Calculated properties

CsLaTaNbO7 (Cm); HSE06 hybrid DFT; calculated direct gap Eg^dir: 3.55 eV; calculated Eg (with SOC): 3.49 eV
Fe9Ni16Ag2Hg (P4/mmm); r2SCAN meta-GGA; volume: 13.4 Å³/atom
LaCu15Zn8BeGe7S32 (P1); B3LYP; magnetic moment per atom: 0.00 μB per atom
NiIr2Sn6 (Immm), slab: large; RPBE; DFT (RPBE) adsorption energy for H*: -0.10 eV; DFT (RPBE) adsorption energy for O*: 1.07 eV; RPBE adsorption energy difference E_ads(H) − E_ads(O): -1.17 eV